Calculated properties

| formula | space group | case | method | remark | result |
|---|---|---|---|---|---|
| Co9WTa2 | - | thin (0001)-oriented layer, film thickness ~12 Å, {111}-oriented with respect to the parent cubic axes, Rh in place of the outermost Co | DFT (r2SCAN) | - | mean density of states in a window of roughly ±0.2 eV centred on EF 0.842 states/eV per atom |
| tetragonal Sn2Rh | I4/mcm, tetragonal | - | rev-vdW-DF2 | - | mean density of states in a window of roughly ±0.2 eV centred on EF 0.403 states/eV per atom |
| tetragonal Pd2BaP4(100) slab | I4/mmm, tetragonal | d_slab = 3.4 Å | r2SCAN+rVV10 | doubtful | mean density of states in a window of roughly ±0.2 eV centred on EF 0.328 states/eV per atom |
| hexagonal Nb3Se4(0001) slab | P63/m, hexagonal | d_slab = 5.1 Å | vdW-DF-C09 | - | mean density of states in a window of roughly ±0.2 eV centred on EF 0.523 states/eV per atom |
| YMn4Si2 | Cmmm | (110) surface, 14.7 Å film | hybrid DFT (HSE06) | - | mean density of states in a window of roughly ±0.2 eV centred on EF 0.441 states/eV per atom |
| tetragonal Zn3Ni4Ge(100) slab | I4/mmm, tetragonal | d_slab = 3.8 Å | DFT (LDA) | doubtful | mean density of states in a window of roughly ±0.2 eV centred on EF 0.582 states/eV per atom |
| trigonal Pd2Te2SeS | P3m1, trigonal | - | DFT (r2SCAN) | - | mean density of states in a window of roughly ±0.2 eV centred on EF 0.387 states/eV per atom |
| hexagonal PdCo2(10-10) slab | P-62m, hexagonal | d_slab = 7.8 Å | hybrid DFT (HSE06) | doubtful: the cells may be in different spin or electronic states, so their differences needn't come from the stated change | mean density of states in a window of roughly ±0.2 eV centred on EF 0.253 states/eV per atom; degree of spin polarisation around EF -32.63 %; maximum atom-resolved spin moment 2.193 Bohr magnetons |
| tetragonal WTi2Ge2 | P4/mbm, tetragonal | - | DFT-PBEsol | - | mean density of states in a window of roughly ±0.2 eV centred on EF 0.383 states/eV per atom; Hill-averaged shear modulus GH 95.97 GPa; aggregate Young's modulus Y (VRH) 244.4 GPa; C11 298.6 GPa; C12 191.2 GPa; C13 109.0 GPa |
| trigonal CoRh(10-10) slab | P-3m1, trigonal | d_slab = 4.5 Å | hybrid DFT (HSE06) | doubtful: the cells may be in different spin or electronic states, so their differences needn't come from the stated change | mean density of states in a window of roughly ±0.2 eV centred on EF 0.295 states/eV per atom; degree of spin polarisation around EF -18.36 %; maximum atom-resolved spin moment 2.258 Bohr magnetons |
| tetragonal AgNiSc2 | P4/mmm, tetragonal | - | hybrid DFT (HSE06) | - | mean density of states in a window of roughly ±0.2 eV centred on EF 0.582 states/eV per atom; average Fermi velocity 6.207 10⁵ m/s |
| tetragonal Zn4AgLa5 | P4/mmm, tetragonal | - | DFT (r2SCAN) | - | mean density of states in a window of roughly ±0.2 eV centred on EF 1.018 states/eV per atom |
| tetragonal SnWV(110) slab | I4/mmm, tetragonal | d_slab = 4.5 Å | HISS | - | mean density of states in a window of roughly ±0.2 eV centred on EF 0.453 states/eV per atom; degree of spin polarisation around EF -59.70 %; maximum atom-resolved spin moment 2.094 Bohr magnetons |
| Cr4Al | - | (110) film, about 9 Å thick ({310} on the underlying cubic axes), with V for the outermost Cr | DFT (r2SCAN) | - | mean density of states in a window of roughly ±0.2 eV centred on EF 0.764 states/eV per atom |
| orthorhombic CuNiY(110) slab | Pmma, orthorhombic | d_slab = 9.4 Å | DFT (r2SCAN) | doubtful | mean density of states in a window of roughly ±0.2 eV centred on EF 0.599 states/eV per atom |
| IrSn2 | Fm-3m | (311) surface, 9.6 Å film | HSEsol | - | mean density of states in a window of roughly ±0.2 eV centred on EF 0.460 states/eV per atom |